Within harmonic transition-state theory on RPBE//rev-vdW-DF2, the reaction MoH2Cp2* → MoH2(Cp)* + (Cp)* on Mo(110) precovered with 4.6 NH per nm² (1.75 nm² cell) (remark: an adsorbate's ring lies on the surface, and has nearly left its metal; may be too fast, as any rise to the separated fragments isn't counted) is found to have a log10 k$_f$(200 °C) in s⁻¹ of 9.9, a log10 k$_f$(300 °C) in s⁻¹ of 10.4 and a log10 k$_f$(400 °C) in s⁻¹ of 10.9.
Within harmonic transition-state theory on RPBE//rev-vdW-DF2, the reaction Ru(PhEt)(chd)* → Ru(PhEt)* + chd* on Ru(10-15) precovered with 11.8 H per nm² (1.69 nm² cell, PhEt: ethylbenzene, chd: 1,3-cyclohexadiene) (remark: an adsorbate's ring lies on the surface, and has nearly left its metal; the barrier may be far too high, as the top wasn't joined to the reactant; no saddle, as the path falls straight to the products; may be too fast, as any rise to the separated fragments isn't counted) is found to have a log10 k$_f$(200 °C) in s⁻¹ of 6.4, a log10 k$_f$(300 °C) in s⁻¹ of 7.6 and a log10 k$_f$(400 °C) in s⁻¹ of 8.5.
AlHI* → AlI* + H* on η2-CuAl(001) (Al/Cu-terminated, axis convention b < c < a) was studied in harmonic transition-state theory on RPBE//rev-vdW-DF2, where its log10 k$_f$(200 °C) in s⁻¹ equals 6.4, its log10 k$_f$(300 °C) in s⁻¹ equals 7.6, its log10 k$_f$(400 °C) in s⁻¹ equals 8.5 and its log₁₀(k_−1/s⁻¹), reverse step, per site with θ = 1 for each reacting adsorbate, T = 300 °C equals 8.2.
the reaction Rh(acac)(cod)* → Rh(cyclo[CCH2CH2CHCHCH2CH2CH])(acac)* + H* on Rh(100) (acac: acetylacetonate, cod: 1,5-cyclooctadiene) was studied in harmonic transition-state theory on rev-vdW-DF2 (remark: this method missed its lab check on barriers), where its log10 k$_f$(200 °C) in s⁻¹ equals 12.8, its log10 k$_f$(300 °C) in s⁻¹ equals 12.7, its log10 k$_f$(400 °C) in s⁻¹ equals 12.8, its log₁₀(k_−1/s⁻¹), reverse step, per site with θ = 1 for each reacting adsorbate, T = 300 °C equals 5.8 and its log₁₀ of the surface reaction probability per collision from the gas phase at 300 °C equals 0.0.